Calculated properties

r²SCAN molecular dynamics run on fluorinated (-111)-oriented surface of monoclinic-phase HfO2 with fluorine at 18.3 atoms per square nanometre, one impact of a neutral 50 eV Kr atom, perpendicular incidence, target point 0.1 Å from the highest Hf, line 0.54 Å from F lying 1.8 Å above the top and 0.10 Å from Hf lying at the top, substrate at 0 K, depth zero at the host's highest atom and negative above it (remark: one trajectory, not a mean) finished: net potential-energy increase ΔE_p after 226.6 fs = 24.25 eV, net potential-energy increase ΔE_p after 433.5 fs = 17.32 eV
r²SCAN molecular dynamics run on Si(111):H (one H per top Si atom) after exchange of 5.2 H per nm² for F, one impact of a neutral 50 eV Ar atom, normal incidence, impact parameters 1.28 Å to F (1.6 Å above the surface) and 1.25 Å to Si (0.1 Å below), slab at 0 K, depth measured from the topmost host atom, positive inward (remark: one trajectory, not a mean) finished: net potential-energy increase ΔE_p after 0.8 fs = -0.01 eV, net potential-energy increase ΔE_p after 5 fs = 0.09 eV, net potential-energy increase ΔE_p after 9.2 fs = 1.07 eV, net potential-energy increase ΔE_p after 13.4 fs = 4.99 eV, net potential-energy increase ΔE_p after 17.8 fs = 6.80 eV, net potential-energy increase ΔE_p after 22.5 fs = 3.80 eV